DFT results

- FeCrSi(110) slab (No. 216), 5.6 Å thick film: LDA (remark: doubtful) net magnetization 0.50 Bohr magnetons per atom
- Ni<sub>3</sub>Co(100) slab (No. 44), 3.7 Å thick film: PBEsol net magnetization 1.04 Bohr magnetons per atom
- UPAs (No. 129): r2SCAN net magnetization 0.51 Bohr magnetons per atom
- Nb<sub>2</sub>YB<sub>6</sub>, thin (10-10)-oriented layer, film thickness ca. 14 Å, Miller–Bravais indices {11-20} in the hexagonal parent, Cr substitution at the outermost Nb positions: r2SCAN net magnetization 0.22 Bohr magnetons per atom
- FeCrSr<sub>4</sub>O<sub>6</sub> (No. 12): r2SCAN (remark: not the ground state; doubtful: the run may have ended in a false, metastable or unconverged electronic or spin state) net magnetization 0.50 Bohr magnetons per atom
- Co<sub>2</sub>NbV<sub>3</sub> (No. 123): r2SCAN net magnetization 0.58 Bohr magnetons per atom
- Mn<sub>2</sub>NbZr(110) slab (No. 123), 8.7 Å thick film: optPBE-vdW net magnetization 0.43 Bohr magnetons per atom
- potassium manganese chloride(100) slab (No. 127), 6.9 Å thick film: PBEsol (remark: not the ground state) net magnetization 1.00 Bohr magnetons per atom